With HSE06 (partly with r2SCAN force constants) + T-matrix, we obtain for Zr on C's site in 3C-SiC (F-43m) (neutral, Zr relaxed off the site, like an interstitial beside a vacancy) (remark: not checked against measurements; from a small supercell, whose images affect the defect strongly) a phonon-scattering resonance frequency f_res of 3.3 THz.

With PBEsol (partly with r2SCAN force constants) + T-matrix, we obtain for chromium at a substitutional site in Si (charge-neutral, N↑ − N↓ = 2) (remark: not checked against measurements; leaves out scattering by the defect's spin or reorientation; from a small supercell, whose images affect the defect strongly) a phonon-scattering resonance frequency f_res of 2.5 THz.

Calculations on an indium dopant on a silicon site in β-Si3N4 (relaxed off-site In, interstitial–vacancy-like configuration, defect charge -3) with r2SCAN + T-matrix (remark: not checked against measurements; the defect's scattering is probably a little low; a weak resonance can come from the cell's size; this method makes the pure crystal's conductivity far too high) yield a phonon-scattering resonance frequency f_res of 2.6 THz.

Calculations on Re on C's site in C (Fd-3m) (charge -1) with r2SCAN + T-matrix (remark: not checked against measurements) yield a phonon-scattering resonance frequency f_res of 5.0 THz.

With r2SCAN + T-matrix, we obtain for an iron interstitial in AlN (aluminum nitride) (charge-neutral, N↑ − N↓ = 2) (remark: not checked against measurements; leaves out scattering by the defect's spin or reorientation) a phonon-scattering resonance frequency f_res of 3.9 THz.

Calculations on a phosphorus dopant on an arsenic site in InAs (indium arsenide) (neutral charge state) with r2SCAN + T-matrix (remark: not checked against measurements; the host's gap nearly or wholly closes in this functional) yield a phonon-scattering resonance frequency f_res of 2.4 THz.

Calculations on O on As's site in zinc-blende GaAs (F-43m) (charge -1, O relaxed off the site) with r2SCAN + T-matrix (remark: not checked against measurements; the defect's scattering is probably a little low; a weak resonance can come from the cell's size; rough, as a distortion around the defect is nearly unstable) yield a phonon-scattering resonance frequency f_res of 1.0 THz.